transition-state theory on rev-vdW-DF2//r2SCAN+rVV10 gives the etch step (*O)3SiF + HCl(g) → (*O)2SiClF + *OH (HCl breaking the Si-O back bond) on hydroxylated α-quartz SiO2(10-10) with 7.6 vicinal silanols nm⁻² (in-plane cell area of 1.31 nm²) (remark: r2SCAN+rVV10 missed its lab check on barriers) a log10 of the reaction rate per free site in s⁻¹ from the gas phase at 1 Torr and 25 °C of -25.4, a log10 of the reaction rate per free site in s⁻¹ from the gas phase at 1 Torr and 250 °C of -13.7, a log10 of the reaction rate per free site in s⁻¹ from the gas phase at 1 Torr and 600 °C of -7.4, a log10(k/s⁻¹) for barrier crossing from the adsorbed state at 25 °C of -23.1, a log10(k/s⁻¹) for barrier crossing from the adsorbed state at 250 °C of -8.1 and a log10(k/s⁻¹) for barrier crossing from the adsorbed state at 600 °C of -0.2.
transition-state theory on HSE06-D3(BJ)//r2SCAN+rVV10 predicts that the reaction GaCl(g) + NH2* → NH(GaHCl)* (insertion in a surface bond) at a surface Al atom on otherwise H-terminated AlN(0001) (H adatoms at 0.75 per surface atom, one of them on an adjacent Al, 1.00 nm² cell) (remark: not checked against measurements; a lower path may exist; the surface rearranged as it relaxed) has a log10 of the reaction rate per free site in s⁻¹ from the gas at 1 Torr and 1100 °C of 1.4, a log10 of the reaction rate per free site in s⁻¹ from the gas at 1 Torr and 1350 °C of 1.5, a log10 of the reaction rate per free site in s⁻¹ from the gas at 1 Torr and 1600 °C of 1.7, a log10(k/s⁻¹) from the adsorbed state at 1100 °C of 3.7, a log10(k/s⁻¹) from the adsorbed state at 1350 °C of 5.1 and a log10(k/s⁻¹) from the adsorbed state at 1600 °C of 6.2.
transition-state theory on HSE06-D3(BJ)//r2SCAN+rVV10 predicts that the etch step *AlCl2 + HCl(g) → *AlCl2-Cl + H (on 1 O) (HCl splitting its H-Cl bond; once the site has reacted with 2 HCl) on bare amorphous Al2O3 (at a site with one Al that starts bonded to O at 1.84, O at 1.87, O at 1.90, Cl at 2.12 and Cl at 2.39 Å, 1.11 nm² cell) (remark: not checked against measurements; a barrierless path may exist; a higher saddle may lie on the way; a lower path may exist; one patch of a glass that a learned potential made) has a log10 of the reaction rate per free site in s⁻¹ from the gas phase at 1 Torr and 250 °C of 2.7, a log10 of the reaction rate per free site in s⁻¹ from the gas phase at 1 Torr and 600 °C of 2.5, a log10(k/s⁻¹) for barrier crossing from the adsorbed state at 25 °C of 1.4, a log10(k/s⁻¹) for barrier crossing from the adsorbed state at 250 °C of 6.1 and a log10(k/s⁻¹) for barrier crossing from the adsorbed state at 600 °C of 8.6.
transition-state theory on RPBE//r2SCAN+rVV10 gives the reaction NH2N(CH3)2(g) → NH2* + N(CH3)2* (dissociative adsorption; NH2 goes to the Sb atom and N(CH3)2 to the Ga atom) at two bonded surface atoms (bare Ga and bare Sb) on clean GaSb(110) surface (surface supercell of 1.58 nm²) (remark: r2SCAN+rVV10 missed its lab check on barriers; its electronic state is in doubt) a log10 of the reaction rate per free site in s⁻¹ from the gas at 1 Torr and 400 °C of -8.0, a log10 of the reaction rate per free site in s⁻¹ from the gas at 1 Torr and 550 °C of -6.3, a log10 of the reaction rate per free site in s⁻¹ from the gas at 1 Torr and 700 °C of -5.1, a log10(k/s⁻¹) from the adsorbed state at 400 °C of 1.8, a log10(k/s⁻¹) from the adsorbed state at 550 °C of 3.9 and a log10(k/s⁻¹) from the adsorbed state at 700 °C of 5.4.
transition-state theory on RPBE//r2SCAN+rVV10 gives the reaction H2O(g) → OH* + H* (dissociative adsorption) at the two atoms of one dimer (bare Si and bare Si) on otherwise H-terminated 3C-SiC(001)-(2×1) surface (surface supercell of 1.52 nm²) (remark: r2SCAN+rVV10 missed its lab check on barriers) a log10 of the reaction rate per free site in s⁻¹ from the gas at 1 Torr and 1350 °C of 3.4, a log10 of the reaction rate per free site in s⁻¹ from the gas at 1 Torr and 1600 °C of 3.3, a log10(k/s⁻¹) from the adsorbed state at 1100 °C of 12.4, a log10(k/s⁻¹) from the adsorbed state at 1350 °C of 12.5 and a log10(k/s⁻¹) from the adsorbed state at 1600 °C of 12.6.
transition-state theory on HSE06-D3(BJ)//r2SCAN+rVV10 gives the reaction O-H* + AlMe3 → O-AlMe2* + CH4 (first ligand exchange) on OH/H-terminated GaAs(110), with one OH per surface Ga and one H per surface As (surface supercell of 1.35 nm²) (remark: r2SCAN+rVV10 missed its lab check on barriers) a log10 of the reaction rate per free site in s⁻¹ from the gas at 1 Torr and 400 °C of 4.6, a log10(k/s⁻¹) from the adsorbed state at 100 °C of 3.3, a log10(k/s⁻¹) from the adsorbed state at 200 °C of 5.4, a log10(k/s⁻¹) from the adsorbed state at 300 °C of 6.8 and a log10(k/s⁻¹) from the adsorbed state at 400 °C of 7.7.
transition-state theory on HSE06-D3(BJ)//r2SCAN+rVV10 predicts that the reaction H2O(g) → OH* + H* (dissociative adsorption; OH goes to the Ge adatom and H to the Ge rest atom) at an adatom and the nearest rest atom (bare Ge and bare Ge) on clean (111) surface of germanium in its 2×2 adatom reconstruction (surface supercell of 1.66 nm²) (remark: r2SCAN+rVV10 missed its lab check on barriers) has a log10 of the reaction rate per free site in s⁻¹ from the gas at 1 Torr and 300 °C of -1.2, a log10 of the reaction rate per free site in s⁻¹ from the gas at 1 Torr and 400 °C of -0.7, a log10 of the reaction rate per free site in s⁻¹ from the gas at 1 Torr and 500 °C of -0.3, a log10(k/s⁻¹) from the adsorbed state at 300 °C of 5.7, a log10(k/s⁻¹) from the adsorbed state at 400 °C of 6.5 and a log10(k/s⁻¹) from the adsorbed state at 500 °C of 7.1.
transition-state theory on HSE06-D3(BJ)//r2SCAN+rVV10 predicts that the reaction CCl4(g) → CCl3* + Cl* (dissociative adsorption; CCl3 goes to the P atom and Cl to the In atom) at two bonded surface atoms (bare In and bare P) on clean InP(111)A-(2×2) surface (surface supercell of 1.80 nm²) (remark: r2SCAN+rVV10 missed its lab check on barriers) has a log10 of the reaction rate per free site in s⁻¹ from the gas at 1 Torr and 400 °C of 0.2, a log10 of the reaction rate per free site in s⁻¹ from the gas at 1 Torr and 550 °C of 0.8, a log10 of the reaction rate per free site in s⁻¹ from the gas at 1 Torr and 700 °C of 1.1, a log10(k/s⁻¹) from the adsorbed state at 400 °C of 6.9, a log10(k/s⁻¹) from the adsorbed state at 550 °C of 8.0 and a log10(k/s⁻¹) from the adsorbed state at 700 °C of 8.8.